crystal  functional  remark  result
non-crystalline SiBaZrOxNy (Si:Ba:Zr = 74:20:6, O:N = 37:63)  r²SCAN+rVV10  a learned potential made the glass  density 3.766 g/cm³; Young's modulus E 120 GPa; average coordination number of the cations 4.86; bond length averaged over all bonds 2.136 angstrom; per-atom formation energy -1.87 eV atom⁻¹
non-crystalline In0.09Ge0.36As0.06Se0.49  r²SCAN+rVV10  a learned potential made the glass  density 4.919 g/cm³; Young's modulus E 30.4 GPa; average CN 3.11; bond length averaged over all bonds 2.522 angstrom; per-atom formation energy -0.204 eV atom⁻¹
amorphous Ga72Si28 oxide  r²SCAN  a learned potential made the glass  static dielectric constant 8.21
non-crystalline La0.46Ta0.45Hf0.09O1.995  r²SCAN+rVV10  a learned potential made the glass  density 7.381 g/cm³; Young's modulus E 93.9 GPa; average coordination number of the cations 6.56; bond length averaged over all bonds 2.259 angstrom; per-atom formation energy -3.47 eV atom⁻¹